Calculated properties

Ga5InN5As (P3m1) | PBEsol | c44 53.13 GPa | Poisson's ratio (Hill) 0.305 | calculated Vickers hardness (empirical relation) 9.376 GPa | longitudinal wave velocity of the polycrystalline aggregate 5.976 km/s | transverse acoustic velocity vT in polycrystalline form 3.168 km/s | Debye characteristic temperature from elastic data 441.5 K